Calculated properties

r2SCAN on HSE06 geometries predicts that the Cu(i)–C(O) center in α-alumina (R-3c) (charge +1, spin 1, about C1 symmetry, nucleus: O with 4 Al at 1.92 to 2.07 Å and 1 Cu at 2.10 Å, 2.8 Å from the atom with the most spin) (remark: in a test radical the isotropic part was over 25% off the all-electron value) has an isotropic ¹⁷O hyperfine coupling a of -20.6 MHz and an axial ¹⁷O hyperfine coupling b (A∥ = a + 2b) of -4.90 MHz.
PBEsol on HSE06 geometries predicts that the Cu(i)–Ba(Hf) center in m-hafnium oxide (charge 0, spin 1/2, about C1 symmetry, nucleus: O with 1 Cu at 1.90 Å, 2 Hf at 2.02 to 2.13 Å and 1 Ba at 2.46 Å, 1.9 Å from the atom with the most spin) has an isotropic ¹⁷O hyperfine coupling a of -34.1 MHz, an axial ¹⁷O hyperfine coupling b (A∥ = a + 2b) of -17.6 MHz, a quadrupole coupling eQVzz/h of ¹⁷O of -4.66 MHz and a net spin on the atom (in its Voronoi cell) of 0.107 electrons.